Computed values

Q: What does PBEsol give for non-polar orthorhombic (Pbcn) HfO2 with Al on 12.5% of the cation sites and compensating vacancies on 3.12% of the O sites, with the dopants filling adjacent cation planes in turn, normal to the polar phase's b axis (no applied stress or strain, modeled with a Hf28Al4O62 cell) (remark: not checked against measurements)?
A: The min(apc, bpc, cpc) is 4.853 Å, the bpc (apc ≤ bpc ≤ cpc) is 5.184 Å and the longest pseudocubic axis is 5.615 Å.

Task: estimate the LDA result for tetragonal (P42/nmc) HfO2 with uncompensated vacancies on 1.56% of the O sites (clamped to the polar phase's (001) plane at -2% biaxial strain, in its own lowest orientation, Hf32O63 cell) (remark: not checked against measurements).
Answer: min(apc, bpc, cpc) 4.877 Å, bpc (apc ≤ bpc ≤ cpc) 5.078 Å and longest pseudocubic axis 5.118 Å

Task: estimate the PBEsol result for Sc-doped, O-deficient tetragonal ZrO2 (P42/nmc) with Sc on 18.8% of cation sites and compensating vacancies on 4.69% of O sites (stress-free, Zr26Sc6O61 SQS supercell, one configuration) (remark: not checked against measurements).
Answer: min(apc, bpc, cpc) 5.063 Å, bpc (apc ≤ bpc ≤ cpc) 5.066 Å and longest pseudocubic axis 5.085 Å

Task: estimate the LDA result for tetragonal P42/nmc Hf0.5Zr0.5O2 with Lu and Ta substituting 6.25% and 6.25% of the cations, respectively (stress-free, Hf14Zr14Lu2Ta2O64 SQS supercell, one configuration) (remark: not checked against measurements).
Answer: min(apc, bpc, cpc) 5.020 Å, bpc (apc ≤ bpc ≤ cpc) 5.032 Å and longest pseudocubic axis 5.102 Å

Q: What does r2SCAN give for Er-doped, O-deficient tetragonal ZrO2 (P42/nmc) with Er on 6.25% of cation sites and compensating vacancies on 1.56% of O sites (in-plane cell vectors of the polar phase's (001) plane scaled by 0% biaxial strain, own orientation of lowest energy, one special quasi-random Zr30Er2O63 cell) (remark: not checked against measurements)?
A: The min(apc, bpc, cpc) is 5.086 Å, the bpc (apc ≤ bpc ≤ cpc) is 5.105 Å and the longest pseudocubic axis is 5.294 Å.

Task: estimate the PBEsol result for Sc/F co-doped o-HfO2 (nonpolar Pbcn, Sc on 12.5% of cation sites, F on 6.25% of anion sites) (stress-free, Hf28Sc4O60F4 SQS supercell, one configuration) (remark: not checked against measurements).
Answer: min(apc, bpc, cpc) 4.902 Å, bpc (apc ≤ bpc ≤ cpc) 5.208 Å and longest pseudocubic axis 5.714 Å

Q: What does r2SCAN give for antipolar orthorhombic (Pbca) ZrO2 with Si on 6.25% of cation sites and uncompensated O vacancies on 3.12% of O sites (stress-free, Zr30Si2O62 SQS supercell, one configuration) (remark: not checked against measurements)?
A: The min(apc, bpc, cpc) is 5.026 Å, the bpc (apc ≤ bpc ≤ cpc) is 5.103 Å and the longest pseudocubic axis is 5.246 Å.

Task: estimate the r2SCAN result for tin-doped Hf0.5Zr0.5O2, monoclinic P21/c polymorph, 6.25% cation-site doping (in-plane cell vectors of the polar phase's (001) plane scaled by 0% biaxial strain, own orientation of lowest energy, one special quasi-random Hf15Zr15Sn2O64 cell) (remark: not checked against measurements).
Answer: min(apc, bpc, cpc) 5.047 Å, bpc (apc ≤ bpc ≤ cpc) 5.275 Å and longest pseudocubic axis 5.287 Å